Simulation summary

LaHfCu (P4/nmm, No. 129) was studied in r2SCAN meta-GGA, where its N(EF) equals 0.88 per eV per atom.
Sc2ZrP (Cmcm, No. 63) was studied in r2SCAN meta-GGA, where its N(EF) equals 0.55 per eV per atom.
Sr2InGa2 (P4/mbm, No. 127) was studied in r2SCAN meta-GGA, where its N(EF) equals 0.75 per eV per atom.
Ni5Zn2B2 (Cmce, No. 64) was studied in r2SCAN meta-GGA, where its N(EF) equals 0.37 per eV per atom.
Within r2SCAN meta-GGA, TaVRhPt (Pmmm, No. 47) is found to have a N(EF) of 0.56 per eV per atom.
Within r2SCAN meta-GGA, NbMo3 (P4/mmm, No. 123) is found to have a N(EF) of 0.45 per eV per atom.
Mg3Ag2In3 (R32, No. 155) was studied in r2SCAN meta-GGA, where its N(EF) equals 0.37 per eV per atom.
Within r²SCAN+rVV10, CsAgScTe3 (P2_1/m, No. 11) is found to have a N(EF) of 0.29 per eV per atom.